Calculated properties

r2SCAN predicts that an interstitial O atom close to the interface of a-Al$_{2}$O$_{3}$ with bixbyite-type In$_{2}$O$_{3}$(001) (0.0 Å into the amorphous Al2O3 from interface 2, bonded to 2 Al + 1 O at charge +2, bonded to 4 In at charge -2) (remark: one site in one model; one charge is only metastable; the glass itself may hold the carrier; the same calculation in HSE06 missed its lab check) has an E(+1/0) − E$_{V}$ in bixbyite In$_{2}$O$_{3}$ of 0.52 eV.